| Formula | System | Method | Remark | Common logarithm of the rate constant in s⁻¹ for the adsorbed reactant to cross the barrier at 100 °C | Common logarithm of the rate constant in s⁻¹ for the adsorbed reactant to cross the barrier at 200 °C | Common logarithm of the rate constant in s⁻¹ for the adsorbed reactant to cross the barrier at 300 °C | Common logarithm of the rate constant in s⁻¹ for the adsorbed reactant to cross the barrier at 400 °C |
|---|---|---|---|---|---|---|---|
| hydroxylated α-cristobalite SiO<sub>2</sub>(101) with 4.9 single silanols per nm² | reaction O-WCl4* + H2O + H2O → O-WCl3(OH)* + HCl + H2O (co-reactant's ligand exchange; following O-H* + WCl5 → O-WCl4* + HCl; the grafted W is bonded to one O and one OH of the surface), 1.63 nm² surface cell | transition-state theory on RPBE//r2SCAN+rVV10 | r2SCAN+rVV10 missed its lab check on barriers; a higher saddle may lie on the way; a lower path may exist; the products lie above the transition state; the saddle may be that of another motion | -1.0 | 2.4 | 4.7 | 6.3 |